First-principles data

Sr2N2F (space group #15) by r2SCAN meta-GGA -> mean distance from the Sr site to its 8 nearest neighbours 2.719 Å